Computed values

Formula; Symmetry; Case; Functional; Remark; Result
W(001)/o-Hf0.5Zr0.5O2/W(001) capacitor with an excess of 6.0 O/nm²; -; "W atom (bonded to 1 O at 2.29 Å and 11 W at 2.72 to 3.32 Å; 2.9 Å from the defect's centre; 1.4 Å into the electrode from the electrode's outer plane that the polarization points towards) at a W vacancy (in the electrode's outer plane that the polarization points towards) in a stack"; r2SCAN ΔSCF; "atoms' shifts narrowly missed their lab check; one small model of the interface; the stack has a lower, rebuilt form; includes a wider rearrangement of the stack; atoms move off their sites"; "W 4f7/2 XPS peak position in binding energy (EF = 0, calibrated to one measured peak) 31.23 eV; W 4f BE shift vs. the mean BE inside the defect-free electrode 0.25 eV"
HfB2 (hafnium boride); P6/mmm; vacancy-mediated Bi diffusion, occupying the Hf lattice site, associated with a missing Hf atom; RPBE on r2SCAN geometries; "not checked against measurements; may not be converged with the cell's size"; solute–vacancy binding energy (positive = attractive) 0.45 eV
hydroxylated α-Al2O3(0001), with 15.3 bridging OH per nm²; -; "C atom (bonded to 3 H and C; one of 6 alike) of intact adsorbed Al(iBu)3, coverage 0.73 per nm²"; r2SCAN on r2SCAN+rVV10 geometries; -; "ground-state Bader charge of C 0.00 e; Bader charge on C in the core-hole state, including the charge of the hole -1.10 e; adsorbate's uptake of Bader electrons in response to core ionisation (overstates the charge transfer) 0.07; initial-state ΔBE(C 1s) range across like atoms (max − min) 0.17 eV"
the reaction Al(CH3CH(CH2)CH3)* + H* → Al* + CH3CH(CH3)CH3* on Al-terminated NiAl(100); -; -; rev-vdW-DF2; -; "Al-C bond length in the transition state (breaking bond) 2.22 Å; length of the forming C-H bond in the transition state 1.55 Å; TS imaginary mode frequency with a frozen slab (absolute value) 1400 cm⁻¹; transition-state net Bader charge of the adsorbate -0.37 e; ZPE correction to the forward barrier -0.03 eV"